DFT results

r²SCAN+SOC run on TaMo3 (P-1) finished: density of states within about 0.4 eV of the Fermi level = 0.464 states/eV per atom
HSEsol run on Ti2Mo6CN3 (C2) finished: density of states within about 0.4 eV of the Fermi level = 0.353 states/eV per atom
rSCAN run on YMn2Ge2 (I4/mmm) finished: density of states within about 0.4 eV of the Fermi level = 0.513 states/eV per atom, spin polarisation near the Fermi level = -42.03 %, largest spin moment on one atom = 3.734 μB; vs measured: ordered moment 2.95 μB (for Mn)
HSE06 run on Ti2RhPtCu2Al2 (P-4m2), neutral Rh-on-Al antisite, 32-atom cell finished: density of states within about 0.4 eV of the Fermi level = 0.466 states/eV per atom
mBEEF run on In5AlN3As3 (Cm), Se substituting for As (site 2 of 3), 1 in 9 finished: density of states within about 0.4 eV of the Fermi level = 0.085 states/eV per atom
optB88-vdW run on Pd3Au4Bi (I4/mmm), Ag at the Pd position (next to 8 Au and 4 Pd), 1 in 15 finished: density of states within about 0.4 eV of the Fermi level = 0.437 states/eV per atom
PBEsol run on UB2 (P6/mmm) finished: density of states within about 0.4 eV of the Fermi level = 0.966 states/eV per atom
HSE06 run on MgRh2In (P4/mmm), neutral antisite In on the Rh sublattice, 32-atom cell finished: density of states within about 0.4 eV of the Fermi level = 0.192 states/eV per atom
LDA run on Sc10In3Te3 (P-62m), Sn at the In position, 1 in 6 finished: density of states within about 0.4 eV of the Fermi level = 0.894 states/eV per atom
PBEsol run on Co2FeSi (Fm-3m), Li substituting for Si, 1 in 8 finished: density of states within about 0.4 eV of the Fermi level = 0.853 states/eV per atom, spin polarisation near the Fermi level = -54.41 %, net spin moment of the cell = 42.15 μB, largest spin moment on one atom = 2.760 μB
PBEsol run on HfNi9Si2 (P4/mmm), neutral Si vacancy, 48-atom cell finished: density of states within about 0.4 eV of the Fermi level = 0.768 states/eV per atom
PBEsol run on Ti2RuAu (P4/mmm), Ta at the Ti position, 1 in 16 finished: density of states within about 0.4 eV of the Fermi level = 0.856 states/eV per atom
PBEsol run on KLaFe2O6 (P4/mmm), neutral K vacancy, 40-atom cell finished: density of states within about 0.4 eV of the Fermi level = 0.327 states/eV per atom, spin polarisation near the Fermi level = -26.40 %, net spin moment of the cell = 24.96 μB, largest spin moment on one atom = 2.426 μB
PBEsol run on CdSnBi2 (I-42d) finished: density of states within about 0.4 eV of the Fermi level = 0.195 states/eV per atom
vdW-DF-C09 run on CrIr3 (Pm-3m), Ni at the Ir position, 16.7% Ni finished: density of states within about 0.4 eV of the Fermi level = 0.996 states/eV per atom, spin polarisation near the Fermi level = 37.42 %, net spin moment of the cell = 2.404 μB, largest spin moment on one atom = 1.588 μB
vdW-DF-C09 run on HfZr2VTe8 (P2/m), neutral Te vacancy (site 2 of 4), 24-atom cell finished: density of states within about 0.4 eV of the Fermi level = 0.588 states/eV per atom, spin polarisation near the Fermi level = 30.80 %, net spin moment of the cell = 3.114 μB, largest spin moment on one atom = 1.868 μB
BEEF-vdW run on AuCu6Sn5 (Pm), In at the Sn position (site 4 of 5), 1 in 10 finished: density of states within about 0.4 eV of the Fermi level = 0.365 states/eV per atom
AM05 run on Ni3InSnSe2 (R-3m), neutral antisite Sn on the Ni sublattice, 28-atom cell finished: density of states within about 0.4 eV of the Fermi level = 0.515 states/eV per atom
r²SCAN run on Pd2AuBi (Fm-3m), Sb substituting for Bi, 1 in 8 finished: density of states within about 0.4 eV of the Fermi level = 0.348 states/eV per atom
r²SCAN+rVV10 run on B2 PdCu (Pm-3m), Mo substituting for Cu, 1 in 16 (remark: doubtful) finished: density of states within about 0.4 eV of the Fermi level = 0.478 states/eV per atom
SCAN+rVV10 run on Pd3In (Pm-3m) finished: density of states within about 0.4 eV of the Fermi level = 0.722 states/eV per atom
optB88-vdW run on Y4RhAl (F-43m), Tl at the Al position, 1 in 4 finished: density of states within about 0.4 eV of the Fermi level = 0.859 states/eV per atom
WC run on Mn5Al (Cmmm) finished: density of states within about 0.4 eV of the Fermi level = 1.117 states/eV per atom, spin polarisation near the Fermi level = 41.71 %, largest spin moment on one atom = 2.505 μB
r²SCAN run on Sr2TiOsO6 (Fm-3m), neutral O vacancy, 40-atom cell finished: density of states within about 0.4 eV of the Fermi level = 0.503 states/eV per atom